Simulation summary

Q: What does r2SCAN shifted to the HSE06 gap give for kyawthuite (BiSbO4) [C2/c]?
A: The direct optical absorption onset E_onset at 1 μm⁻¹ is 4.73 eV, the calculated onset energy in excess of the band gap Eg is 0.43 eV, the direct optical absorption onset E_onset at 10 μm⁻¹ is 5.09 eV, the α_direct at λ = 589 nm is 0.00 per μm and the limiting efficiency of a 0.5-micrometre-thick solar cell based on the direct absorption spectrum is 0.0 %.

Task: estimate the r²SCAN result for Ti2TaCo [P4/mmm].
Answer: magnetization M 0.19 μB per atom

Q: What does r²SCAN give for terbium ruthenate pyrochlore?
A: The conduction-band density-of-states effective mass is 1.2 mₑ, the effective density of states for electrons at room temperature is 3.3e+19 cm^-3, the energy offset of the next same-spin conduction band is 0.25 eV, the hole effective mass is 2.1 mₑ, the hole DOS mass mdh is 2.0 mₑ and the effective DOS Nv (T = 300 K) is 7e+19 cm^-3.

Q: What does r²SCAN give for Sc6Cu5Ge [Immm]?
A: The electric field gradient Vzz at Ge is 0.97 ×10²¹ V/m², the Ge-site field-gradient asymmetry parameter is 0.34, the magnitude of e²qQ/h at the Ge site is 4.59 MHz and the max. NQR freq. (Ge) is 0.758 MHz.